At the LAK on r2SCAN geometries level, an O atom (neighbours Ga at 1.87 Å (which has 4 O), Zn at 2.09 Å (3 O), In at 2.09 Å (6 O); 3.26 Å from the defect) at an O vacancy (charge 0; the missing O was bonded to 2 Ga and 1 Zn; nearest metals Ga at 2.3 Å, Zn at 2.7 Å, Ga at 3.1 Å, Ga at 3.2 Å and Zn at 3.5 Å) in amorphous InGaZnO4 (remark: such values missed their lab check; a learned potential made the glass; includes a lasting rearrangement of the glass) shows a ¹⁷O quadrupolar coupling constant C_Q of 3.53 MHz and a quadrupolar asymmetry parameter ηQ of 0.67.